Task: estimate the r²SCAN result for monoclinic ordered Sr0.5Ca0.5SnTeS (P2/m, No. 10).
Answer: mh* (harmonic average over directions) 0.295 m0 and Γ-point frequency of the computational cell's topmost phonon branch 223.5 cm⁻¹

Task: estimate the GGA-PBEsol result for monoclinic TaNaCs2Te3Se (Cm, No. 8).
Answer: mh* (harmonic average over directions) 0.720 m0, isotropic shear modulus μ (Hill approximation) 5.34 GPa, modulus of elasticity (Hill average) 14.12 GPa, Γ-point frequency of the computational cell's topmost phonon branch 273.4 cm⁻¹, formation energy referenced to the I-42m phases of Cs2NaTaSe4 and Cs2NaTaTe4 -1.171 meV/atom and Poisson's ratio (Voigt–Reuss–Hill average) 0.323

Task: estimate the OFR2 result for tetragonal SrLiNaSiO4 (I-4, No. 82).
Answer: mh* (harmonic average over directions) 5.050 m0 and formation energy referenced to the I-42m phases of Li2SrSiO4 and Na2SrSiO4 -13.82 meV/atom

Q: What does TPSS give for rhombohedral ordered Ga0.4Al0.6N (R3m, No. 160)?
A: The mh* (harmonic average over directions) is 0.614 m0.

Task: estimate the MS0 result for orthorhombic ordered Mg0.5Hg0.5Te0.25Se0.75 (Fmm2, No. 42).
Answer: mh* (harmonic average over directions) 0.242 m0 and formation energy referenced to the P-4m2 phases of MgHgTe2 and MgHgSe2 6.797 meV/atom

Q: What does r2SCAN+D4 give for monoclinic Rb2TeS2F4 (C2/m, No. 12) (remark: doubtful)?
A: The mh* (harmonic average over directions) is 2.742 m0.

Task: estimate the r²SCAN result for orthorhombic BeMgC4 (Cmmm, No. 65) (remark: doubtful).
Answer: mh* (harmonic average over directions) 1.527 m0

Q: What does r2SCAN+D3(BJ) give for LaBrI2 (Cmcm)?
A: The mh* (harmonic average over directions) is 0.735 m0.

Q: What does TASK give for monoclinic Cd3LiTlO4 (Cm, No. 8) (remark: doubtful)?
A: The mh* (harmonic average over directions) is 1.159 m0.

Q: What does DFT-LDA give for orthorhombic TaSr2NO3 (Cmcm, No. 63) (remark: doubtful)?
A: The mh* (harmonic average over directions) is 0.426 m0.

Task: estimate the rev-vdW-DF2 result for tetragonal ordered LiIn0.5Ga0.5Se2 (I-4, No. 82).
Answer: mh* (harmonic average over directions) 0.472 m0

Q: What does r²SCAN give for monoclinic AgY3O6 (P2/m, No. 10) (remark: doubtful)?
A: The mh* (harmonic average over directions) is 2.162 m0.

Task: estimate the BEEF-vdW result for Ba2Ag5BiS6 (C2/m).
Answer: mh* (harmonic average over directions) 1.249 m0

Task: estimate the SG4 result for orthorhombic PbLi2Se3 (Imm2, No. 44) (remark: doubtful).
Answer: mh* (harmonic average over directions) 0.372 m0

Q: What does rVV10 give for Au2SiS3 (Cmc21)?
A: The mh* (harmonic average over directions) is 0.636 m0, the isotropic shear modulus μ (Hill approximation) is 12.87 GPa, the modulus of elasticity (Hill average) is 33.26 GPa and the Poisson's ratio (Voigt–Reuss–Hill average) is 0.292.

Task: estimate the vdW-DF3-opt1 result for orthorhombic PdCs2ClBr3 (Amm2, No. 38).
Answer: mh* (harmonic average over directions) 3.171 m0

Q: What does r²SCAN give for SrCa2O3 (Immm)?
A: The mh* (harmonic average over directions) is 1.248 m0.

Task: estimate the r²SCAN result for hexagonal AgNaS (P63/mmc, No. 194).
Answer: mh* (harmonic average over directions) 0.173 m0

Task: estimate the r²SCAN result for orthorhombic Al2GaAs3 (C2221, No. 20).
Answer: mh* (harmonic average over directions) 0.222 m0

Task: estimate the GGA-PBEsol result for monoclinic PdCsBr3 (C2/m, No. 12).
Answer: mh* (harmonic average over directions) 1.978 m0, isotropic shear modulus μ (Hill approximation) 3.55 GPa, modulus of elasticity (Hill average) 9.39 GPa, Poisson's ratio (Voigt–Reuss–Hill average) 0.322 and polycrystalline P-wave velocity 1.746 km s⁻¹

Q: What does optPBE-vdW give for HfTiZr2S6Se2 (Cm)?
A: The mh* (harmonic average over directions) is 0.296 m0.

Q: What does r²SCAN give for Li2NaAuO (P4/mmm)?
A: The mh* (harmonic average over directions) is 0.414 m0.

Q: What does DFT-LDA give for CaSnPbTe3 (Imm2)?
A: The mh* (harmonic average over directions) is 0.140 m0.

Q: What does r2SCAN-L give for tetragonal UAg2O4 (I4/mmm, No. 139)?
A: The mh* (harmonic average over directions) is 1.245 m0.

Task: estimate the r²SCAN result for rhombohedral HgGeF6 (R-3, No. 148) (remark: doubtful).
Answer: mh* (harmonic average over directions) 3.277 m0

Task: estimate the r²SCAN result for orthorhombic Cd4PbSe5 (Imm2, No. 44).
Answer: mh* (harmonic average over directions) 2.287 m0

Task: estimate the LAK result for Al5PSb4 (R3m).
Answer: mh* (harmonic average over directions) 0.229 m0

Task: estimate the MGGAC result for rhombohedral InLaF6 (R-3, No. 148) (remark: doubtful).
Answer: mh* (harmonic average over directions) 1.516 m0

Q: What does r²SCAN give for monoclinic ordered Ba0.75Sr0.25CaSn (Pm, No. 6)?
A: The mh* (harmonic average over directions) is 0.433 m0, the Γ-point frequency of the computational cell's topmost phonon branch is 176.0 cm⁻¹ and the formation energy referenced to the Pnma phases of BaCaSn and SrCaSn is 2.907 meV/atom.

Q: What does GLLB-SC give for orthorhombic ZnCd3Mg2Te6 (C222, No. 21)?
A: The mh* (harmonic average over directions) is 0.308 m0.

Task: estimate the GGA-PBEsol result for tetragonal ordered AlP0.8As0.2 (I-4, No. 82).
Answer: mh* (harmonic average over directions) 0.323 m0, isotropic shear modulus μ (Hill approximation) 44.20 GPa, modulus of elasticity (Hill average) 112.8 GPa, single-crystal elastic constant C11 133.6 GPa and single-crystal elastic constant C12 54.01 GPa

Task: estimate the MS0 result for trigonal BaSWO6 (P3, No. 143) (remark: doubtful).
Answer: mh* (harmonic average over directions) 2.806 m0